{"formula": "monoclinic P21/c HfO2 co-doped with In (12.5%) and Ta (12.5%) on the cation sublattice", "case": "zero stress, one Hf24In4Ta4O64 special quasirandom structure (SQS)", "xc": "r²SCAN+rVV10", "average Bader charge per In atom [e]": 2.03, "average Bader charge per Hf atom [e]": 2.72, "average Bader charge per Ta atom [e]": 3.04, "average Bader charge per O atom [e]": -1.34}
{"formula": "amorphous In-Ga-Zn-O (In:Ga:Zn = 2:1:2)", "xc": "DFT (r2SCAN)", "remark": "a learned potential made the glass", "mean net Bader charge of In [e]": 1.93, "mean net Bader charge of Ga [e]": 1.93, "mean net Bader charge of Zn [e]": 1.30, "mean net Bader charge of O [e]": -1.29}
{"formula": "antipolar orthorhombic Pbca HfO2 with cation fractions of 6.25% indium and 6.25% tantalum", "case": "zero stress, one Hf28In2Ta2O64 special quasirandom structure (SQS)", "xc": "r²SCAN+rVV10", "average Bader charge per In atom [e]": 2.04, "average Bader charge per Hf atom [e]": 2.73, "average Bader charge per Ta atom [e]": 3.05, "average Bader charge per O atom [e]": -1.35}
{"formula": "monoclinic P21/c ZrO2 co-doped with In (3.12%) and Ta (3.12%) on the cation sublattice", "case": "zero stress, one Zr30InTaO64 special quasirandom structure (SQS)", "xc": "r²SCAN+rVV10", "average Bader charge per In atom [e]": 2.04, "average Bader charge per Zr atom [e]": 2.68, "average Bader charge per Ta atom [e]": 3.03, "average Bader charge per O atom [e]": -1.34}
{"formula": "monoclinic P21/c ZrO2 co-doped with In (12.5%) and Nb (12.5%) on the cation sublattice", "case": "zero stress, one Zr24In4Nb4O64 special quasirandom structure (SQS)", "xc": "r²SCAN+rVV10", "average Bader charge per In atom [e]": 2.03, "average Bader charge per Zr atom [e]": 2.68, "average Bader charge per Nb atom [e]": 2.88, "average Bader charge per O atom [e]": -1.31}
{"formula": "polar orthorhombic (Pca21) HfO2 with In on 6.25% of the cation sites and compensating vacancies on 1.56% of the O sites", "case": "(001) film at +2% biaxial strain, one quasi-random Hf30In2O63 cell", "xc": "r²SCAN+rVV10", "average Bader charge per In atom [e]": 1.99, "average Bader charge per Hf atom [e]": 2.73, "average Bader charge per O atom [e]": -1.36}
{"formula": "antipolar orthorhombic (Pbca) HfO2 doped with 12.5 cat.% In, charge-compensated by oxygen vacancies on 3.12% of the O sites", "case": "zero stress, one Hf28In4O62 special quasirandom structure (SQS)", "xc": "r²SCAN+rVV10", "average Bader charge per In atom [e]": 2.00, "average Bader charge per Hf atom [e]": 2.72, "average Bader charge per O atom [e]": -1.36}
{"formula": "polar orthorhombic (Pca21) HfO2 with In on 12.5% of the cation sites and Nb on 12.5% of the cation sites", "case": "stress-free, one quasi-random Hf24In4Nb4O64 cell", "xc": "r²SCAN+rVV10", "average Bader charge per In atom [e]": 2.03, "average Bader charge per Hf atom [e]": 2.73, "average Bader charge per Nb atom [e]": 2.88, "average Bader charge per O atom [e]": -1.33}
{"formula": "In,Ta-codoped polar orthorhombic HfO2 (Pca2₁) with 3.12% In and 3.12% Ta on the cation sites", "case": "zero stress, one Hf30InTaO64 special quasirandom structure (SQS)", "xc": "r²SCAN+rVV10", "average Bader charge per In atom [e]": 2.04, "average Bader charge per Hf atom [e]": 2.73, "average Bader charge per Ta atom [e]": 3.04, "average Bader charge per O atom [e]": -1.36}
{"formula": "amorphous In-Ga-Zn-O (In:Ga:Zn = 10:1:1)", "xc": "DFT (r2SCAN)", "remark": "a learned potential made the glass", "mean net Bader charge of In [e]": 1.93, "mean net Bader charge of Ga [e]": 1.93, "mean net Bader charge of Zn [e]": 1.30, "mean net Bader charge of O [e]": -1.29}
{"formula": "ZrO2, tetragonal, S.G. P42/nmc, cation sites 6.25% In and 6.25% Nb", "case": "zero stress, one Zr28In2Nb2O64 special quasirandom structure (SQS)", "xc": "r²SCAN+rVV10", "average Bader charge per In atom [e]": 2.03, "average Bader charge per Zr atom [e]": 2.70, "average Bader charge per Nb atom [e]": 2.85, "average Bader charge per O atom [e]": -1.33}
{"formula": "a random zinc-blende Ga0.5In0.5As alloy", "xc": "DFT (r2SCAN)", "average net Bader charge of In [e]": 0.84, "average net Bader charge of Ga [e]": 0.77, "average net Bader charge of As [e]": -0.80}
{"formula": "tetragonal (P42/nmc) ZrO2 with In on 6.25% of the cation sites and compensating vacancies on 1.56% of the O sites", "case": "clamped to the polar phase's (111) plane at 0% biaxial strain, in its own lowest orientation, one quasi-random Zr30In2O63 cell", "xc": "r²SCAN+rVV10", "average Bader charge per In atom [e]": 2.01, "average Bader charge per Zr atom [e]": 2.69, "average Bader charge per O atom [e]": -1.35}
{"formula": "amorphous In-Ga-Zn-O (In:Ga:Zn = 4:1:1)", "xc": "DFT (r2SCAN)", "remark": "a learned potential made the glass", "mean net Bader charge of In [e]": 1.94, "mean net Bader charge of Ga [e]": 1.94, "mean net Bader charge of Zn [e]": 1.31, "mean net Bader charge of O [e]": -1.29}
{"formula": "P21/c monoclinic phase of ZrO2 with In dopants at 12.5% of cation sites and charge-neutralizing O vacancies at 3.12% of sites", "case": "zero stress, one Zr28In4O62 special quasirandom structure (SQS)", "xc": "r²SCAN+rVV10", "average Bader charge per In atom [e]": 2.01, "average Bader charge per Zr atom [e]": 2.68, "average Bader charge per O atom [e]": -1.34}
{"formula": "tetragonal (P42/nmc) ZrO2 with In on 3.12% of the cation sites and Nb on 3.12% of the cation sites", "case": "stress-free, one quasi-random Zr30InNbO64 cell", "xc": "r²SCAN+rVV10", "average Bader charge per In atom [e]": 2.03, "average Bader charge per Zr atom [e]": 2.70, "average Bader charge per Nb atom [e]": 2.84, "average Bader charge per O atom [e]": -1.34}